Computed values

With DFT-r2SCAN, we obtain for the Σ57 (558)[1-10] symmetric tilt boundary of a bcc tantalum bicrystal (remark: not checked against measurements) a work of separation of the perfect crystal along the grain boundary planes of 5.89 J/m^2. Calculations on the gas-phase reaction CuCp2 + H2O → CuCp(OH) + CpH with transition-state theory on ωB97M(2)//PBE0-D3(BJ) (remark: not checked against measurements; the saddle lies below the separated products; the barrier from the reactants' complex may be much higher) yield a log10 of the pseudo-first-order rate constant in s⁻¹ at 100 Pa of co-reactant and 200 °C of -5.0, a log10 of the pseudo-first-order rate constant in s⁻¹ at 100 Pa of co-reactant and 300 °C of -3.7 and a log10 of the pseudo-first-order rate constant in s⁻¹ at 100 Pa of co-reactant and 400 °C of -2.8. With HSE06-D3(BJ)//r²SCAN+rVV10, we obtain for an inhibitor layer of (dimethylamino)trimethylsilane (bound by SiMe3(NMe2) + H* → SiC3H9* + C2H7N) on wurtzite-structure (B4) CoO(0001) with 5.7 bridging OH per nm², standing in for the native oxide of cobalt (A = 1.40 nm² per cell) (remark: r2SCAN+rVV10 missed its lab check on layers' densities and losses; this layer may not form) a saturation coverage, until sites run out or further molecules gain over 0.5 eV less than the first of 2.8 molecules per nm². With ωB97M-V//ωB97X-D3(BJ), we obtain for the gas-phase dissociative ionization e⁻ + SiEtF → SiF + C2H5⁺ + 2 e⁻ (remark: not checked against measurements) a thermochemical onset at 0 K of 11.07 eV. With BEEF-vdW on rescaled rev-vdW-DF2 geometries, we obtain for Ni/Si-terminated NiSi(111) with one Si atom in the outermost plane replaced by Ti (lattice parameters b < a < c) (remark: the same calculation in rev-vdW-DF2 missed its lab check on pure metals) a substitution energy of Ti for Si relative to bulk Ti and bulk Si of 0.12 eV and a solute segregation energy (zero at the corresponding site 4.9 Å deep, negative where this site is more stable) of -0.35 eV. Calculations on the oxygen interstitial in Pd [Fm-3m] (H2O/H2 atmosphere at 1 bar per gas, in the absence of compound formation) with DFT-r2SCAN (remark: this method missed its lab check on heats of solution; run without spin, though r2SCAN would give the crystal moments) yield a log₁₀ solubility of O (O/host atomic ratio) at 100 °C of -40.3, a log₁₀ solubility of O (O/host atomic ratio) at 400 °C of -23.2 and a log₁₀ solubility of O (O/host atomic ratio) at 800 °C of -15.1. With ωB97M-V without VV10//ωB97X-D3(BJ), we obtain for gaseous GeH2(vinyl) (name: dihydrido(vinyl)germanium) a dipole moment μ of 0.67 D. Calculations on the reaction Co(C5H5)(CO)* → Co(C5H5)* + CO* (further dissociation; following CoCp(CO)2 → Co(C5H5)(CO)* + CO*; the grafted Co is bonded to three Rh of the surface) on uncovered Rh(111) surface (A = 0.99 nm² per surface cell) with RPBE//r²SCAN+rVV10 (remark: not checked against measurements; its electronic state is in doubt; r2SCAN+rVV10's magnetism here may be an artefact) yield a barrier height of 0.03 eV and a reverse reaction barrier of 0.31 eV. Calculations on glide on (110) with slip vector 1/2[1-10] in TiN [Fm-3m] (compressed by 3% perpendicular to the plane, with the work term for that constant stress included) with DFT-r2SCAN (remark: not checked against measurements) yield a γ_us (normal relaxation only) of 2122 mJ/m², a fractional slip displacement at the energy maximum, relaxed only along the plane normal of 0.5 and a theoretical shear strength from the maximum slope of the γ-surface slip path, with relaxation only perpendicular to the slip plane of 31.60 GPa. Calculations on a carbon atom occupying an antimony lattice site in zinc-blende AlSb (q = -1, defect density 1×10²⁰ cm⁻³, without phonon-carrier scattering) with HSE06 (partly with r²SCAN force constants) + T-matrix and Boltzmann transport (remark: the same calculation in r2SCAN missed its lab check on dopants that give free carriers; the defect's scattering is probably a little low) yield an average phonon-defect scattering rate at 0.5 THz due to force-constant changes only of 0.017 ns⁻¹, an average phonon-defect scattering rate at 1 THz due to force-constant changes only of 0.50 ns⁻¹, an average phonon-defect scattering rate at 1.5 THz due to force-constant changes only of 5.7 ns⁻¹, an average phonon-defect scattering rate at 2 THz due to force-constant changes only of 33 ns⁻¹ and an average phonon-defect scattering rate at 3 THz due to force-constant changes only of 120 ns⁻¹. Calculations on the outward O diffusion step at the Al3Sc(111) surface terminated by Al and Sc (least strongly bound atom of the O adlayer (4.6 nm⁻², 4 per cell), from its lowest-energy site within 2.15 Å below the surface to its lowest-energy adsorption site, other adatoms remaining on the surface) with r²SCAN+rVV10 + harmonic transition-state theory on rescaled rev-vdW-DF2 geometries and vibrations (remark: not checked against measurements) yield a decadic logarithm of the 200 °C rate coefficient in s⁻¹ of 11.5, a decadic logarithm of the 300 °C rate coefficient in s⁻¹ of 11.8 and a decadic logarithm of the 400 °C rate coefficient in s⁻¹ of 11.9. Calculations on the reaction Si-CH3 + HF → Si-F + CH4 of one molecule with one Si-CH3 bond in porous carbon-doped oxide (SiCOH) with a methyl-to-silicon ratio of 2:3 (Si27C18O45H54 supercell) (one typical bond, r = 1.83 Å, θ(Si–C–X) = 110°/110°/112°, nearest neighbors of attacked Si: 3 O and 1 C, of leaving C: 3 H and 1 Si) with r²SCAN+rVV10 (remark: the glass is a bond-switching model) yield a ΔZPE of the pre-reaction complex (vs. free molecule + bare glass) of 0.08 eV, a zero-point vibrational energy (ZPVE) correction to the saddle-point energy relative to the free molecule and the gas-free glass of -0.02 eV and a ΔZPE of reaction (free gas + empty glass → reacted glass + gas-phase by-product) of 0.04 eV. With DFT-r2SCAN, we obtain for the MoP(0001) surface [P-6m2] (WC-type structure, 15.9 Å slab, with a stepped cut in a cell of 3.24 × 5.60 Å, for the Mo atom 1.54 Å below the outermost atom) a Bader charge of 0.67 e and a d_min(Mo-P) of 2.371 Å. With B2GP-PLYP-D3(BJ)//ωB97X-D3(BJ), we obtain for the gas-phase dissociative electron attachment e⁻ + RuEt(CO)2 → Ru(CO)2 + C2H5⁻ (remark: not checked against measurements) a thermochemical onset at 0 K of 2.72 eV. Calculations on Ca4In2N [I41/amd] (r2SCAN structure) with r²SCAN+SOC + Boltzmann transport with a constant mean free path (remark: the same calculation in r2SCAN missed its lab check; so anisotropic that a polycrystal's value can lie far from the mean) yield an ordinary low-field Hall coefficient R_H for B ∥ a at 295 K (negative for electrons) of 14.7 ×10⁻¹⁰ m³/C, an ordinary Hall resistivity per unit field ρ_H/B at 295 K for weak B along c (negative for electron-like conduction) of 6.55 ×10⁻¹⁰ m³/C and an ordinary Hall coefficient R_0 in the weak-field limit at 295 K, averaged over directions (negative for electron-like carriers) of 12.0 ×10⁻¹⁰ m³/C. Calculations on the gas-phase dissociative electron attachment e⁻ + GeH3(OiPr) → GeH3 + OiPr⁻ with PBE0-D3(BJ)//ωB97X-D3(BJ) (remark: not checked against measurements) yield a thermochemical onset at 0 K of 1.93 eV.